Calculated properties

Within DFT-r2SCAN, the Zr6O2N(11-21) surface (#162) is found to have a work function φ of 3.52 eV.
TiSc2O5 (#1) was studied in DFT-HSE06, where its calculated E_gap equals 5.04 eV.
Within DFT-r2SCAN, CdLi2GeO4 (#121) is found to have a modulus of rigidity (G) of 36 GPa and a Young's modulus E of 94 GPa.
the thallium(III) selenide(10-10) surface (#166) was studied in r²SCAN+rVV10 (remark: perhaps lowered by a distortion), where its surface energy γ equals 0.40 J/m2.
Ti2Mg3O7 (#2) was studied in DFT-r2SCAN, where its formation enthalpy equals -3.13 eV per atom.
the cesium stannate(110) surface (#63) was studied in DFT-r2SCAN, where its ionisation energy equals 3.21 eV.
Mg3Te2I2 (#164) was studied in DFT-HSE06, where its calculated smallest direct band-gap energy Eg,dir equals 3.21 eV and its calculated band gap in the presence of spin-orbit coupling equals 2.17 eV.
Cs2GaAsS (C2/m) was studied in HSE06+D3, where its formation enthalpy equals -0.94 eV per atom.
Al12Ir2Ni9CoLa12 (#6) was studied in r²SCAN+rVV10, where its atomic volume equals 19.9 Å3/atom.
Within r²SCAN+rVV10, the Pd9S(001) surface (#139) is found to have a work function φ of 5.29 eV.
H_{i} in Al8Tc9Ge10 (#8) was studied in DFT-r2SCAN, where its H–host binding energy for a single guest atom equals -1.11 eV, its V(host + one H atom) − V(host) equals 3.8 Å³ and its net cell magnetic moment change ΔM for one added H atom equals 0.00 μB.
Nb8SrO14 (#55) was studied in DFT-r2SCAN, where its net magnetization equals 0.00 μB/atom.
Na5AlO4 (Pmmn) was studied in DFT-r2SCAN, where its net magnetization equals 0.00 μB/atom.
Within r²SCAN+U, Cs8Cr3TeO16 (Pm) is found to have a net magnetization of 0.00 μB/atom.
Within DFT-r2SCAN, Ti4Cu3LiO12 (#204) is found to have a D_calc of 4.88 g/cm³, a signed distance to the hull of all other phases (positive above) of 51 meV per atom, a cohesive energy per atom of 5.66 eV per atom and a total DOS at the Fermi energy of 0.13 per eV per atom.
Ag2BaSiSeS3 (#8) was studied in r²SCAN+rVV10, where its atomic volume equals 23.4 Å3/atom.
the RhSc2Te6(0001) surface (#162) was studied in rev-vdW-DF2, where its work function φ equals 5.34 eV.
Within DFT-r2SCAN, the ScCuSrS3(011) surface (#63) is found to have a surface energy γ of 0.57 J/m2.
Within DFT-r2SCAN, the Sc6K2Se6S3(0001) surface (#162) is found to have a surface energy γ of 0.33 J/m2.
Within r²SCAN+rVV10, the AgBi2O6P(201) surface (#33) is found to have a surface energy γ of 0.70 J/m2.
Within DFT-r2SCAN, TaBaSe3 (#194) is found to have a formation enthalpy of -1.52 eV per atom.
Nd3AsTe3 (#161) was studied in r²SCAN+rVV10, where its formation enthalpy equals -1.73 eV per atom.
Within BEEF-vdW, on RPBE's structures, the Pt2W2C(0001) surface (#194) (slab: large) is found to have a BEEF-vdW fluorine adsorption energy E_ads of 0.00 eV.
Hf2PbO6 (#60) was studied in DFT-r2SCAN, where its net magnetization equals 0.00 μB/atom.